## hydrogenated a-SiC containing 42 atom % H (Si40C44H60 supercell), reaction Si-Si + H2S → Si-SH + H-Si of one molecule with one Si-Si bond, lowest found in a search over such bonds
PBE0-D3(BJ) on r²SCAN+rVV10 geometries results
remark: the same calculation in r2SCAN+rVV10 missed its lab check on reaction energies; the glass is a bond-switching model
ΔE_r with respect to the isolated gas molecule and the empty glass host (exothermic if < 0): -0.13 eV

## B4 zinc monoxide, substitutional Mg on the Zn site next to substitutional Cu on the Zn site, charge +1, spin 1, about C1 symmetry, nucleus: O with 1 Cu at 1.89 Å, 1 Mg at 1.97 Å and 2 Zn at 2.03 to 2.04 Å, 1.89 Å from the atom with the most spin
DFT-HSE06 results
remark: the sign means little, as η is near 1
¹⁷O quadrupole coupling constant: 3.17 MHz
electric field gradient asymmetry parameter: 0.94